Simulation summary

Within r2SCAN meta-GGA, the S-decorated asymmetric Σ75 (3 -4 0)/(2 -11 10) grain boundary (52.2°) in bcc W (lowest arrangement found, 2.66 solute atoms per nm²) (remark: not checked against measurements) is found to have a mean E_seg per solute from the lowest-energy site in bulk W, negative if bound of -3.60 eV.